Task: estimate the r²SCAN with HSE06 band edges result for a vacant Ba site in Ba$_2$AgSi$_3$ (space group Fddd) (16g site at (0.12, 0.12, 0.0), under growth conditions most favorable to the defect).
Answer: formation energy in the 0 charge state with the Fermi level at the valence band maximum 1.90 eV, formation energy in the -1 charge state with the Fermi level at the valence band maximum 1.90 eV and formation energy in the -2 charge state with the Fermi level at the valence band maximum 1.94 eV

Task: estimate the DFT-r2SCAN result for Si on Ge's site next to a vacancy of Ge in α-quartz GeO2 (space group P3121) (remark: the host may rearrange around Si_Ge–v_Ge(-2); Si_Ge–v_Ge can rearrange into a lower defect; v_Ge can rearrange into a lower defect).
Answer: binding energy of the complex for $\mathrm{Si_{Ge}}^{0}$ + $\mathrm{Va_{Ge}}^{2-}$ -> ($\mathrm{Si_{Ge}}$–$\mathrm{Va_{Ge}}$)$^{2-}$ (positive if bound) -0.13 eV

Task: estimate the DFT-r2SCAN result for a neutral vacant Ca site in β-monocalcium silicate (space group P$\bar{1}$) (Wyckoff position 2i (0.03, 0.25, 0.01), Ca-rich limit).
Answer: formation energy 11.28 eV

Task: estimate the DFT-r2SCAN result for a neutral vacant Se site in Ag$_2$InBSe$_4$ (space group I$\bar{4}$) (Se-rich regime).
Answer: formation energy 1.70 eV